{"formula": "single-layer GaInS2Se with the α-In2Se3 structure, layer sequence S–Ga–Se–In–S from the bottom", "case": "polarization-flipped form with the fourfold metal on top, at the lattice of the polar form with the fourfold metal at the bottom", "xc": "DFT-r2SCAN", "remark": "not checked against measurements", "valence band edge E_v relative to the vacuum above the top surface [eV]": -5.567, "conduction band edge with respect to the vacuum level above the slab [eV]": -4.187}
{"formula": "Gd-doped tetragonal (P42/nmc) HfO2 with Gd on 12.5% of cation sites and compensating vacancies on 3.12% of O sites", "case": "epitaxial constraint: polar phase (001), biaxial strain 0%, orientation of lowest energy for this phase, 1 SQS, Hf28Gd4O62", "xc": "HSE06 on r2SCAN+rVV10 geometries", "remark": "not checked against measurements; the tetragonal cell is distorted, and is tetragonal only on average; 4f levels left out", "energy of the highest filled state with respect to the polar Pca2_1 film's, with the anions as the alignment reference [eV]": -0.02, "conduction-band-minimum shift from the polar Pca21 film's value, anion-aligned [eV]": 0.53}